Computed values

- pristine Co(0001) surface, reaction AlCl3 → AlCl2* + Cl* (dissociative adsorption), 0.84 nm² cell: r²SCAN+rVV10 (remark: this method missed its lab check on barriers; a barrierless path may exist; a higher saddle may lie on the way; other bonds change too; the saddle covers only a later part of the step; the saddle covers only part of the step; the saddle may be that of another motion) ΔE‡_rev 0.27 eV
- zinc-blende SiGe, manganese substitutional on silicon (MnSi), an ordered alloy, charge -2, spin 5/2, about Td symmetry, nucleus: Ge with 4 Si at 2.39 to 2.41 Å, 6.06 Å from the atom with the most spin, mean of 12 alike: DD-PBE0 on HSE06 geometries Voronoi spin population of the atom 0.010 electrons